Computed values

According to HSE06@PBE, a sheet of Ga6TeSe2S3 (-0.8% uniaxial strain along a shortest lattice vector) has a calculated direct gap Eg,dir of 2.694 eV.